First-principles data

Compound	Symmetry	Theory	Result	observed
NaLaSn	F-43m	DFT-r2SCAN	magnetic moment 0.00 μB per atom	-
AgThNSe	P4/nmm	DFT-HSE06	static dielectric constant 29.0	-
rock salt calcium sulphide	Fm-3m	DFT-r2SCAN	density 2.60 g/cm³; energy above competing phases -399 meV/atom; cohesive energy 4.98 eV/atom	density = 2.602 g/cm³ (oldhamite, at STP), cohesive energy = 925 kJ/mol, or 4.79 eV per atom (heats of formation)
ScTiNbB6	P-6m2	DFT-r2SCAN	bulk modulus 252 GPa	-